DFT results

Task: estimate the DD-PBE0 on HSE06 geometries result for a Ga–H defect pair (Ga_Si–Hᵢ) in quartz (SiO₂) (space group P3₂21) (charge +1, spin 1/2, about C1 symmetry, nucleus: O with 1 Si at 1.70 Å and 1 Ga at 1.91 Å, with the most spin) (remark: HSE06, which gave the structure, may spread the hole too far).
Answer: isotropic ¹⁷O hyperfine coupling a -67.5 MHz, axial ¹⁷O hyperfine coupling b (A∥ = a + 2b) -135 MHz, quadrupole coupling eQVzz/h of ¹⁷O -14.6 MHz and net spin on the atom (in its Voronoi cell) 0.906 electrons

Q: What does r2SCAN on HSE06 geometries give for a N–Si defect pair (N_O–Si_Hf) in monoclinic HfO₂ (space group P2₁/c) (charge +2, spin 1/2, on the O site with 3 Hf at a mean 2.08 Å, about C1 symmetry, nucleus: O with 3 Hf at 2.04 to 2.13 Å, 2.66 Å from the atom with the most spin) (remark: in a test radical the isotropic part was over 25% off the all-electron value)?
A: The isotropic ¹⁷O hyperfine coupling a is -3.68 MHz and the axial ¹⁷O hyperfine coupling b (A∥ = a + 2b) is -2.21 MHz.

Q: What does r2SCAN on HSE06 geometries give for a vacancy of O next to interstitial H in HfSiO4 (space group I41/amd) (charge -2, spin 1/2, about C1 symmetry, nucleus: O with 1 Si at 1.62 Å and 2 Hf at 2.09 to 2.27 Å, 2.27 Å from the atom with the most spin) (remark: in a test radical the isotropic part was over 25% off the all-electron value)?
A: The isotropic ¹⁷O hyperfine coupling a is -10.1 MHz and the axial ¹⁷O hyperfine coupling b (A∥ = a + 2b) is -3.88 MHz.

Q: What does r2SCAN on HSE06 geometries give for N on O's site next to a vacancy of Zn in InGaZnO4 (space group P2/m) (Ga and Zn ordered in rows, charge -2, spin 1/2, on the O site with 2 Ga and 2 Zn at a mean 2.03 Å, about Cs symmetry, nucleus: O with 1 Ga at 2.06 Å and 3 In at 2.18 to 2.20 Å, 2.79 Å from the atom with the most spin, mean of 2 alike) (remark: in a test radical the isotropic part was over 25% off the all-electron value)?
A: The isotropic ¹⁷O hyperfine coupling a is -9.13 MHz and the axial ¹⁷O hyperfine coupling b (A∥ = a + 2b) is -4.40 MHz.

Q: What does r2SCAN on HSE06 geometries give for a H–H defect pair (Hᵢ–Hᵢ) in sinoite (Si₂N₂O) (charge +1, spin 1/2, about C1 symmetry, nucleus: O with 2 Si at 1.62 to 1.63 Å, 2.42 Å from the atom with the most spin) (remark: this charge is never the stable one; in a test radical the isotropic part was over 25% off the all-electron value)?
A: The isotropic ¹⁷O hyperfine coupling a is -18.9 MHz and the axial ¹⁷O hyperfine coupling b (A∥ = a + 2b) is -4.48 MHz.

Task: estimate the r2SCAN on HSE06 geometries result for a C–vacancy defect pair (C_O–Va_O) in ordered Hf₀.₅Zr₀.₅O₂ (space group Pc) (polar orthorhombic phase, Hf and Zr in alternate (001) planes, charge +3, spin 1/2, on the O site with 1 Hf and 2 Zr at a mean 2.11 Å and the O site with 2 Hf and 1 Zr at a mean 2.11 Å, about C1 symmetry, nucleus: O with 1 C at 1.40 Å, 1 Hf at 2.17 Å and 2 Zr at 2.21 to 2.28 Å, 1.4 Å from the atom with the most spin) (remark: in a test radical the isotropic part was over 25% off the all-electron value).
Answer: isotropic ¹⁷O hyperfine coupling a -19.6 MHz and axial ¹⁷O hyperfine coupling b (A∥ = a + 2b) -14.9 MHz

Task: estimate the HSE06 result for Sb at the Zr position in monoclinic ZrO₂ (charge 0, spin 1/2, about C1 symmetry, nucleus: O with 3 Zr at 2.15 to 2.27 Å and 1 Sb at 2.28 Å, 2.28 Å from the atom with the most spin) (remark: this charge is never the stable one).
Answer: isotropic ¹⁷O hyperfine coupling a -45.7 MHz, axial ¹⁷O hyperfine coupling b (A∥ = a + 2b) -8.99 MHz, quadrupole coupling eQVzz/h of ¹⁷O -2.51 MHz, field-gradient asymmetry η 0.20, net spin on the atom (in its Voronoi cell) 0.063 electrons and net s spin on the atom (in its PAW sphere) 0.005 electrons

Task: estimate the r2SCAN on HSE06 geometries result for interstitial O next to interstitial O in α-Al2O3 (space group R-3c) (charge +1, spin 1/2, about C1 symmetry, nucleus: O with 4 Al at 1.84 to 2.05 Å, 2.25 Å from the atom with the most spin) (remark: in a test radical the isotropic part was over 25% off the all-electron value).
Answer: isotropic ¹⁷O hyperfine coupling a -29.0 MHz and axial ¹⁷O hyperfine coupling b (A∥ = a + 2b) -18.7 MHz

Q: What does DD-PBE0 on HSE06 geometries give for a vacant In site in c-In₂O₃ (charge -2, spin 1/2, on the In site with 6 O at a mean 2.19 Å, about C1 symmetry, nucleus: O with 3 In at 2.09 to 2.15 Å, 3.04 Å from the atom with the most spin) (remark: this charge is never the stable one)?
A: The isotropic ¹⁷O hyperfine coupling a is -10.0 MHz, the axial ¹⁷O hyperfine coupling b (A∥ = a + 2b) is -7.86 MHz, the quadrupole coupling eQVzz/h of ¹⁷O is 2.87 MHz and the net spin on the atom (in its Voronoi cell) is 0.045 electrons.

Q: What does DD-PBE0 on HSE06 geometries give for an Al–vacancy defect pair (Al_Ti–Va_O) in rutile TiO₂ (charge +2, spin 1/2, about C1 symmetry, nucleus: O with 2 Ti at 1.89 to 2.07 Å and 1 Al at 1.90 Å, 2.57 Å from the atom with the most spin)?
A: The isotropic ¹⁷O hyperfine coupling a is -7.25 MHz, the axial ¹⁷O hyperfine coupling b (A∥ = a + 2b) is -8.35 MHz, the quadrupole coupling eQVzz/h of ¹⁷O is -2.04 MHz and the net spin on the atom (in its Voronoi cell) is 0.048 electrons.